DFT results

formula  case  functional  remark  result
amorphous SiO<sub>2</sub> film surface with an areal OH density of 4.1/nm²  reaction O-H* + MoO2Cl2 → O-MoO2Cl* + HCl at a full inhibitor layer of HCOOH (bound by HCOOH + OH* → CHO2* + H2O; 4.1 per nm²), less one molecule per cell,, slab cell with a surface area of 1.45 nm²  optB88-vdW//r2SCAN+rVV10  not checked against measurements; one patch of a glass that a learned potential made; the slab has a lower form  transition-state energy (relative to the separated reactants) 0.28 eV; activation barrier (from the adsorbed state) 1.35 eV; reaction energy (from the separated reactants to the adsorbed products) -0.21 eV; reaction energy (from the separated reactants to the separated products) 0.25 eV
clean (111) facet of Cu  reaction Ru(EtCp)2 → C14H17Ru* + H* (by C-H scission; Ru(EtCp)2 = bis(ethylcyclopentadienyl)ruthenium) at a full inhibitor layer of butylamine (bound by BuNH2 → C4H10N* + ½ H2; 6.1 per nm²), less one molecule per cell,, slab cell with a surface area of 1.48 nm²  r2SCAN+rVV10  not checked against measurements; an unconfirmed saddle  transition-state energy (relative to the separated reactants) 1.50 eV; activation barrier (from the adsorbed state) 2.23 eV; shift of the transition-state energy by the inhibitor (inhibited less uninhibited surface, each at its best site) 1.54 eV
bare W(110)  reaction HfCp(NMe2)3 → Hf(C5H5)(NMe2)2* + NMe2* (HfCp(NMe2)3 = (cyclopentadienyl)tris(dimethylamido)hafnium) at a full inhibitor layer of pyridine (bound by pyridine → C5H4N* + ½ H2; 4.7 per nm²), 1.48 nm² cell  rev-vdW-DF2//r2SCAN+rVV10  not checked against measurements; from a constrained structure, not a true saddle  transition-state energy (relative to the separated reactants) 5.07 eV; activation barrier (from the adsorbed state) 5.67 eV; shift of the transition-state energy by the inhibitor (inhibited less uninhibited surface, each at its best site) 7.45 eV
amorphous Si3N4 with 4.3 NH2 and 4.3 NH per nm²  reaction [C5H7O2]* + Hf(MeCp)2Me(OMe) → Me* + [C5H7O2]Hf(MeCp)2(OMe) (Hf(MeCp)2Me(OMe) = methoxo(methyl)bis(methylcyclopentadienyl)hafnium) at a full inhibitor layer of acetylacetone (enol) (bound by Hacac + NH2* → C5H7O2* + NH3; 3.4 per nm²), 1.16 nm² cell  r2SCAN+rVV10  not checked against measurements; from a constrained structure, not a true saddle; its edge-sharing tetrahedra may be unusually reactive; one patch of a glass that a learned potential made; the slab has a lower form  transition-state energy (relative to the separated reactants) 5.14 eV; activation barrier (from the adsorbed state) 5.94 eV
bare Ru(0001)  reaction Ru(EtCp)(NC4H4) → C11H12NRu* + H* (by C-H scission; Ru(EtCp)(NC4H4) = (ethylcyclopentadienyl)(pyrrolyl)ruthenium) at a full inhibitor layer of butanethiol (bound by BuSH → C4H9S* + ½ H2; 5.7 per nm²), less one molecule per cell,, 1.57 nm² cell  r2SCAN+rVV10  not checked against measurements; an unconfirmed saddle  transition-state energy (relative to the separated reactants) 0.61 eV; activation barrier (from the adsorbed state) 1.25 eV; shift of the transition-state energy by the inhibitor (inhibited less uninhibited surface, each at its best site) 4.06 eV
clean (110) facet of Mo  reaction MoO2(acac)2 → MoO(acac)2* + O* (MoO2(acac)2 = bis(acetylacetonato)dioxomolybdenum) at a full inhibitor layer of aniline (bound by aniline → C6H6N* + ½ H2; 2.6 per nm²), slab cell with a surface area of 1.54 nm²  optB88-vdW//r2SCAN+rVV10  not checked against measurements; from a constrained structure, not a true saddle  transition-state energy (relative to the separated reactants) -0.25 eV; activation barrier (from the adsorbed state) 1.09 eV; shift of the transition-state energy by the inhibitor (inhibited less uninhibited surface, each at its best site) 5.41 eV
amorphous HfO2 with 6.7 OH per nm²  reaction Ru(tmm)(CO)3 → Ru(tmm)(CO)2* + CO (Ru(tmm)(CO)3 = tricarbonyl(trimethylenemethane)ruthenium) at a full inhibitor layer of butylphosphonic acid (bound by BuPO3H2 + OH* → PC4H10O3* + H2O; 3.3 per nm²), 1.19 nm² cell  r2SCAN+rVV10  not checked against measurements; a higher saddle may lie on the way; an unconfirmed saddle; one patch of a glass that a learned potential made  transition-state energy (relative to the separated reactants) 2.71 eV; activation barrier (from the adsorbed state) 3.30 eV; shift of the transition-state energy by the inhibitor (inhibited less uninhibited surface, each at its best site) 2.01 eV
amorphous Al2SiO5  reaction Si-O + NH3 → Si-NH2 + H-O of one molecule with one Si-O bond, at one 1.61 Å bond picked for a low transition state, with the attacked Si bonded to 4 O, and the leaving O to 1 Si and 1 Al at an angle of 122° to the bond  PBE0-D3(BJ) on r2SCAN+rVV10 geometries  barely checked against measurements; a learned potential made the glass; other bonds change too; probably about 0.2 eV too low, to judge by coupled cluster on molecules; the search is unsure in glasses with a metal; the attacked bond doesn't fully break  transition-state energy (relative to the free gas and the empty glass) 0.50 eV
clean (0001) facet of Co  reaction MoO2Cl2 → MoO2Cl* + Cl* at a full inhibitor layer of (dimethylamino)trimethylsilane (bound by SiMe3(NMe2) → SiC5H14N* + ½ H2; 2.0 per nm²), slab cell with a surface area of 1.47 nm²  optB88-vdW//r2SCAN+rVV10  not checked against measurements; from a constrained structure, not a true saddle  transition-state energy (relative to the separated reactants) -2.47 eV; activation barrier (from the adsorbed state) 0.02 eV
amorphous Ta<sub>2</sub>O<sub>5</sub> film surface with an areal OH density of 4.7/nm²  reaction O-[C5H13O2Si]* + HfCl4 → O-HfCl3* + [C5H13O2Si]Cl at a full inhibitor layer of trimethoxy(propyl)silane (bound by Si(nPr)(OMe)3 + H* → SiC5H13O2* + CH4O; 1.6 per nm²), slab cell with a surface area of 1.27 nm²  ωB97M-V//r2SCAN+rVV10  not checked against measurements; one patch of a glass that a learned potential made; the slab has a lower form  transition-state energy (relative to the separated reactants) 0.25 eV; activation barrier (from the adsorbed state) 1.74 eV; reaction energy (from the separated reactants to the adsorbed products) -0.74 eV; reaction energy (from the separated reactants to the separated products) 0.49 eV
Cu<sub>2</sub>O(100) surface bearing 5.6 bridging OH groups per nm², representing the native oxide of copper  reaction Ru(tmm)(CO)3 → Ru(tmm)(CO)2* + CO (Ru(tmm)(CO)3 = tricarbonyl(trimethylenemethane)ruthenium) at a full inhibitor layer of bis(dimethylamino)dimethylsilane (bound by SiMe2(NMe2)2 + H* → SiC4H12N* + C2H7N; 1.4 per nm²), less one molecule per cell,, slab cell with a surface area of 1.43 nm²  optB88-vdW//r2SCAN+rVV10  not checked against measurements; an unconfirmed saddle  transition-state energy (relative to the separated reactants) 0.46 eV; activation barrier (from the adsorbed state) 1.27 eV; shift of the transition-state energy by the inhibitor (inhibited less uninhibited surface, each at its best site) -0.21 eV
TiN(111) covered by a complete O layer continuing the N sublattice, with H on one third of the O atoms  reaction O-H* + MoF6 → O-MoF5* + HF, slab cell with a surface area of 0.93 nm²  r2SCAN+rVV10  this method missed its lab check on barriers  transition-state energy (relative to the separated reactants) -0.97 eV